Simulation summary

Mo adatom on free-standing graphene with a hexavacancy (one six-membered ring missing) whose 6 rim atoms are replaced by N, where it lands | r2SCAN+rVV10 (remark: the spin state depends on the k-mesh) | Hirshfeld moment of Mo: 3.52 μB | net spin moment: 2.16 μB